Computed values

compound & case & method & remark & C_Q (e²qQ/h) of ¹⁷O [MHz] & quadrupolar asymmetry parameter η$_{Q}$ \\
\hline
amorphous InGaZnO4 of low density (4.75 g/cm³) & O atom (bonded to 2 In and 1 Ga at 1.84 to 2.16 Å), defect-free, quenched sample 8 & DFT-r2SCAN & such values missed their lab check; a learned potential made the glass & 3.63 & 0.09 \\